r2SCAN meta-GGA run on chalcopyrite AgFeSe₂ finished: volumetric mass density = 5.56 g/cm³, E_coh per atom = 3.47 eV atom⁻¹